Calculations on Ni7AuAl4 in No. 6 with EAM (force field) yield a compression modulus of 69 GPa.
With PET-OMat-S+D3(BJ) (machine-learned potential), we obtain for As2S2Se in R-3m (on the lattice of Sc2S2Se) a compression modulus of 28 GPa.